Compound	System	Method	Remark	log10 of the reactive sticking probability at 300 °C, assuming no blocking by the layer
reaction Ru(EtCp)(dmpd)* → Ru(CH3C(CH)CHC(CH2)CH3)(EtCp)* + H* on Ru(10-15) precovered with 5.9 CO per nm²	1.69 nm² cell, dmpd: 2,4-dimethylpentadienyl	harmonic transition-state theory on optB88-vdW//rev-vdW-DF2	the same calculation in rev-vdW-DF2 missed its lab check on clean surfaces' barriers; the barrier may be too high, as the path starts above the reactants' lowest state; any barrier to entering the layer is left out; may be too fast, as any rise to the separated fragments isn't counted	0.0
the reaction MoOCl4* → MoOCl3* + Cl* on Mo(321) precovered with 7.2 Cl per nm²	1.11 nm² cell	harmonic transition-state theory on RPBE//rev-vdW-DF2	the saddle has no imaginary mode on a rigid slab; the layer rearranges into a higher form than its reference, and a lower one may exist; any barrier to entering the layer is left out; may be too fast, as any rise to the separated fragments isn't counted	-12.8
elementary step Ir(CH2CHCH2)(CO)3* → Ir(CH2CHCH2)(CO)2* + CO* over Ir(111) in the presence of 3.1 preadsorbed CH2CHCH2 species per nm²	1.61 nm² cell	harmonic transition-state theory on RPBE//rev-vdW-DF2	may be too fast, as any rise to the separated fragments isn't counted	-14.1
the reaction HCOOH* → COOH* + H* on Rh(211) precovered with 9.4 CO per nm²	1.07 nm² cell	harmonic transition-state theory on rev-vdW-DF2	this method missed its lab check on clean surfaces' barriers; the barrier may be too high, as the path starts above the reactants' lowest state; any barrier to entering the layer is left out	-5.7